[GGA-PBEsol] Sc2GeHfO7 (space group Cm), (010) surface, 4.4 Å film: conduction band minimum below the vacuum level = 2.4 eV